Simulation summary

| crystal | space group | system | method | EA [eV] |
|---|---|---|---|---|
| monoclinic ordered ZrSe1.5Te0.5 | #9 | two-dimensional crystal, number of layers: 2 | DFT-LDA | 5.3 |
| tetragonal strontium indium phosphide SrInP | #129 | (100) face, 4.3-Å-thick slab | TM | 3.3 |
| orthorhombic titanium cobalt nickel silicide TiCo2NiSi2 | #31 | (100) face, 3.6-Å-thick slab | DFT (r2SCAN) | 3.8 |
| tetragonal lithium oxide Li2O | #136 | (100) face, 10.7-Å-thick slab | sX-LDA | 1.0 |
| monoclinic IrPS3Se | #12 | two-dimensional crystal, number of layers: 2 | rVV10 | 4.5 |
| SrHSBr | P63mc | (11-20) surface, 4.7 Å film | rev-vdW-DF2 | 2.9 |
| ordered Mg0.5Cd0.5S | - | thin (010)-oriented layer, ~13 Å thick, outermost Mg replaced by Sn | HISS | 2.9 |
| CdZnSSe | Pm | (010) surface, 18.1 Å film | hybrid DFT (HSE06) | 3.9 |
| Cs2RbAsF6 | Fm-3m | (110) surface, 10.0 Å film | DFT (PBEsol) | 1.5 |
| AsSe2 | C2/m | sheet, 5 layers | r2SCAN+D3(BJ) | 4.4 |
| orthorhombic magnesium cadmium zinc sulfide MgCd2Zn2S5 | #44 | (100) face, 7.9-Å-thick slab | DFT (PBEsol) | 4.0 |
| hexagonal barium chromium nitride Ba3CrN3 | #176 | (0001) face, 10.8-Å-thick slab | DFT (PBEsol) | 1.9 |